Computed values

| Crystal | Space group | System | Theory | E_vac − E_VBM [eV] |
|---|---|---|---|---|
| (100) Ruddlesden-Popper barium orthostannate surface | - | Ba2SnO4 termination above Ba2SnO4, from the bulk band edges | DFT-r2SCAN | 4.6 |
| (11-1) bismuth niobate surface | C2/c | O (out of BiO) termination above Bi (out of BiO) and O, from the bulk band edges | DFT-r2SCAN | 6.2 |
| (010) Al4 O9 Sr3 surface | P-1 | Sr termination above O, from the bulk band edges | DFT-HSE06 | 5.7 |
| (001) Ag2 Ga2 S1 Te3 surface | C2 | Te termination above Ga, from the bulk band edges | r²SCAN+rVV10 | 5.4 |
| α-AgGaO2 | R-3m | (01-15) surface, ending in half a plane of Ag over O, from the bulk band edges | DFT-HSE06 | 5.5 |
| (010) C14H16N2O8Zn surface | P-1 | a half-occupied layer of H termination above 2 H and O, from the bulk band edges | r²SCAN+rVV10 | 5.5 |
| (001) double perovskite Sr2NiUO6 surface | - | a half-occupied layer of Sr2O2 termination above 2 O, from the bulk band edges | r²SCAN+U | 3.8 |
| (110) LiZnPO4·H2O surface | Pna21 | H termination above O, a half-occupied layer of Li2H4, O, O, H and ZnPO2, from the bulk band edges | DFT-HSE06 | 8.0 |